First-principles data

Calculations on a N monovacancy next to Ca replacing Ga in wurtzite gallium mononitride (charge +1, spin 1/2, about Cs symmetry, nucleus: Ga with 4 N at 1.93 to 1.99 Å, 3.04 Å from the atom with the most spin, mean of 2 alike) with r2SCAN on HSE06 geometries yield a ⁶⁹Ga quadrupole coupling constant of 12.9 MHz and a net unpaired spin inside the atomic Voronoi polyhedron of 0.005 electrons.
Calculations on interstitial C in β-Ga2O3 (space group C2/m) (charge +1, spin 1/2, about C1 symmetry, nucleus: Ga with 6 O at 1.92 to 2.07 Å, 2.68 Å from the atom with the most spin) with r2SCAN on HSE06 geometries (remark: this charge is never the stable one) yield a ⁶⁹Ga quadrupole coupling constant of -13.2 MHz and a net unpaired spin inside the atomic Voronoi polyhedron of 0.013 electrons.